Calculated properties

titanium arsenide [#194] by r²SCAN+rVV10 => energy of formation -1.08 eV per atom
silver mercury tin selenide Ag<sub>4</sub>Hg<sub>3</sub>Sn<sub>2</sub>Se<sub>9</sub> [#1] by r²SCAN+rVV10 => energy of formation -0.25 eV per atom
titanium tin antimonide Ti<sub>4</sub>SnSb [#107] by DFT (r2SCAN) => energy of formation -0.45 eV per atom
Sc4Ni2In5 [Pbam] by DFT (r2SCAN) => energy of formation -0.52 eV per atom
copper mercury telluride CuHgTe<sub>2</sub> [#122] by r²SCAN+rVV10 => energy of formation -0.09 eV per atom
Dy5S4 [R-3m] by DFT (r2SCAN) => energy of formation -2.00 eV per atom
La-Ni-In compound LaNi<sub>2</sub>In<sub>2</sub> [#139] by r²SCAN+rVV10 => energy of formation -0.37 eV per atom
MgRuB [Pnma] by DFT (r2SCAN) => energy of formation -0.18 eV per atom